Calculated properties

O on N's site in a stack of monoclinic HfO2(010) between TiN(001) electrodes with 3.7 more O per nm², 4.2 Å inside the electrode from interface 1, at a site bonded to 6 Ti, 9.4×10¹³ per cm² / LAK (remark: one site in one model; not checked against measurements) / formation energy at the electrode's Fermi level (against O2 molecules and N2 molecules): -1.65 eV